r²SCAN run on La3CF5 (C2/c, monoclinic) finished: mean Bader charge (La) = 2.03 e, mean Bader charge (C) = -1.89 e, mean Bader charge (F) = -0.84 e
r²SCAN+U run on Sr6MnIn(BO3)6 (P-1, triclinic) finished: quadrupole coupling size (In) = 73.9 MHz, highest NQR line (In) = 11.4 MHz
r²SCAN run on ErNiB4 (I4/mmm, tetragonal) finished: unscreened plasma energy of free electrons = 2.83 eV, lowest plasmon = 19.96 eV, sunlight absorbed by an opaque piece = 49 %, daylight through a 10 nm film = 29 %, width of hyperbolic range = 0.00 eV, mean interband ε2 from 800 to 2500 nm = 29
r²SCAN run on Sr3GdRhO6 (R-3c, rhombohedral) finished: electron effective mass = 4.90 m_e
r²SCAN run on Cs4Pa3Ge4O17 (C2/m, monoclinic) finished: magnetic moment = 0.04 μB/atom
r²SCAN run on gamma-P3N5 finished: mean Bader basin volume (P) = 3.4 Å³, mean Bader basin volume (N) = 12.9 Å³
r²SCAN run on Sc3CrGa3Ge2 (P-62m, hexagonal) finished: mean Bader basin volume (Sc) = 11.8 Å³, mean Bader basin volume (Cr) = 15.6 Å³, mean Bader basin volume (Ga) = 19.0 Å³, mean Bader basin volume (Ge) = 24.7 Å³
r²SCAN run on CaNbNi10 (Pmmm, orthorhombic) finished: states at the Fermi level per eV per atom of its element (Ca 3d) = 0.15, states at the Fermi level per eV per atom of its element (Nb 4d) = 0.94, states at the Fermi level per eV per atom of its element (Ni 3d) = 0.73